First-principles data

* Sb (antimony) (P6$_3$/mmc, hexagonal): DFT-LDA density of states within about 0.4 eV of the Fermi energy 0.656 states/eV per atom
* Pb2SSeTe2 (C2/m): GGA-PBE density of states within about 0.4 eV of the Fermi energy 0.473 states/eV per atom
* C14 Laves phase NbFe2 (P63/mmc), -3% biaxial strain in the (0001) plane: DFT-LDA (remark: doubtful) density of states within about 0.4 eV of the Fermi energy 1.280 states/eV per atom, electron spin polarization in an energy window around E$_F$ 5.36 %, maximum site-projected spin moment 0.571 μ_B
* Cu2Sb-type dimanganese antimonide, (001) biaxial strain, ε$_∥$ = -2.4%, ε$_⊥$ = 0: DFT-LDA density of states within about 0.4 eV of the Fermi energy 0.941 states/eV per atom, maximum site-projected spin moment 2.813 μ_B; vs lab value: unstrained Mn2Sb (Cu2Sb type, P4/nmm): ordered moment 3.87 μB (for Mn, M(II) site)
* CuO (copper(II) oxide) (P4/nmm, tetragonal): vdW-DF2 density of states within about 0.4 eV of the Fermi energy 0.525 states/eV per atom, maximum phonon frequency at Γ (simulation cell) 525.2 cm⁻¹
* Ge2V2Te5 (P3m1): r2SCAN+rVV10 (remark: doubtful) density of states within about 0.4 eV of the Fermi energy 0.571 states/eV per atom, electron spin polarization in an energy window around E$_F$ 75.93 %
* Ta$_2$ZrN$_3$ (C2/m, monoclinic), +1.5% uniaxial deformation along [001], cell otherwise fixed: GGA-PBE density of states within about 0.4 eV of the Fermi energy 0.400 states/eV per atom, energy relative to the unstrained structure 3.650 meV atom⁻¹, tension-positive uniaxial stress 7.007 GPa
* V2WMoS8 (P-6m2): DFT-LDA density of states within about 0.4 eV of the Fermi energy 0.389 states/eV per atom, maximum site-projected spin moment 0.000 μ_B
* EuSn3 (P4/mmm): r²SCAN density of states within about 0.4 eV of the Fermi energy 0.735 states/eV per atom, maximum site-projected spin moment 6.824 μ_B
* PtIrO$_4$ (Pmmm, orthorhombic), (001) biaxial strain, ε$_∥$ = -1.5%, ε$_⊥$ = 0: GGA-PBE density of states within about 0.4 eV of the Fermi energy 0.478 states/eV per atom, energy relative to the unstrained structure 11.19 meV atom⁻¹, mean in-plane normal stress in the tension-positive convention -10.77 GPa
* HfMo$_2$WTe$_8$ (Pm, monoclinic): rev-vdW-DF2 density of states within about 0.4 eV of the Fermi energy 0.481 states/eV per atom
* orthorhombic copper monoselenide: DFT-LDA density of states within about 0.4 eV of the Fermi energy 0.346 states/eV per atom
* Ta3Cr3C4 (P3m1): GGA-PBEsol density of states within about 0.4 eV of the Fermi energy 0.633 states/eV per atom, electron spin polarization in an energy window around E$_F$ 21.28 %, maximum site-projected spin moment 1.494 μ_B
* Co$_5$Pd$_3$Si$_8$ (Cm, monoclinic): GGA-PBEsol density of states within about 0.4 eV of the Fermi energy 0.345 states/eV per atom
* Mo$_2$WNbSe$_8$ (P3m1, trigonal), external pressure of 4 GPa: DFT-LDA density of states within about 0.4 eV of the Fermi energy 0.212 states/eV per atom
* ordered Si$_{1.5}$Ge$_{0.5}$C (Cm, monoclinic): DFT-LDA density of states within about 0.4 eV of the Fermi energy 0.150 states/eV per atom
* ReMo$_3$S$_6$Se$_2$ (P3m1, trigonal), strained +3% in shear between [1-100] and [11-20]: r2SCAN+D3(BJ) density of states within about 0.4 eV of the Fermi energy 0.236 states/eV per atom, energy relative to the unstrained structure 3.794 meV atom⁻¹, tangential stress 2.213 GPa
* SbB$_2$As$_3$ (P-3m1, trigonal): DFT-LDA density of states within about 0.4 eV of the Fermi energy 0.313 states/eV per atom
* W$_2$NaO$_4$ (Fd-3m, cubic): WC (remark: doubtful: the cells may be in different spin or electronic states, so their differences needn't come from the stated change) density of states within about 0.4 eV of the Fermi energy 0.680 states/eV per atom
* Si$_6$C$_4$SnGe (P1, triclinic): optB88-vdW density of states within about 0.4 eV of the Fermi energy 0.198 states/eV per atom
* ordered Ni$_2$Ge$_{0.75}$Si$_{0.25}$ (Imm2, orthorhombic), external pressure of 3 GPa: RPBE density of states within about 0.4 eV of the Fermi energy 0.529 states/eV per atom
* ZrHfN (Pm, monoclinic), (001) biaxial strain, ε$_∥$ = +1.5%, ε$_⊥$ = 0: r²SCAN density of states within about 0.4 eV of the Fermi energy 0.442 states/eV per atom, energy relative to the unstrained structure 8.531 meV atom⁻¹, mean in-plane normal stress in the tension-positive convention 6.609 GPa
* Al$_2$GaB$_3$N$_6$ (P3m1, trigonal), external pressure of 2 GPa: r2SCAN+rVV10 density of states within about 0.4 eV of the Fermi energy 0.035 states/eV per atom
* GaFe$_2$ (Cmmm, orthorhombic), in the unit cell of Fe$_2$Sn: GGA-PBE density of states within about 0.4 eV of the Fermi energy 0.841 states/eV per atom, maximum site-projected spin moment 2.416 μ_B
* MoTiN$_2$ (P-6, hexagonal), (0001) in-plane biaxial strain of +4.5%: optB88-vdW density of states within about 0.4 eV of the Fermi energy 0.219 states/eV per atom
* MnLaSi (P4/nmm, tetragonal), spin polarization neglected: GGA-PBE density of states within about 0.4 eV of the Fermi energy 1.299 states/eV per atom
* Sn4S5Se3 (P3m1): optB88-vdW density of states within about 0.4 eV of the Fermi energy 0.404 states/eV per atom
* CoCu$_2$Se$_3$ (P-6m2, hexagonal): GGA-PBE density of states within about 0.4 eV of the Fermi energy 0.593 states/eV per atom, electron spin polarization in an energy window around E$_F$ -31.87 %, maximum site-projected spin moment 1.659 μ_B
* Ti$_2$Hf$_4$C$_3$N$_3$ (Pm, monoclinic), strained +2.25% in shear between [001] and [010]: GGA-PBE density of states within about 0.4 eV of the Fermi energy 0.271 states/eV per atom, energy relative to the unstrained structure 3.308 meV atom⁻¹, tangential stress 4.092 GPa
* MoWNb$_2$S$_8$ (Pmm2, orthorhombic): GGA-PBEsol (remark: doubtful: the average over energy may be far from the value at the Fermi level itself, and can even change the other way) density of states within about 0.4 eV of the Fermi energy 0.439 states/eV per atom
* Co3PdSi8 (Pmmm): DFT-LDA density of states within about 0.4 eV of the Fermi energy 0.288 states/eV per atom
* Co$_8$MoNb$_2$Ta (R3m, rhombohedral), (0001) in-plane biaxial strain of +2%: GGA-PBEsol density of states within about 0.4 eV of the Fermi energy 1.532 states/eV per atom, electron spin polarization in an energy window around E$_F$ -6.23 %, maximum site-projected spin moment 0.524 μ_B, energy relative to the unstrained structure 14.38 meV atom⁻¹, mean in-plane normal stress in the tension-positive convention 9.512 GPa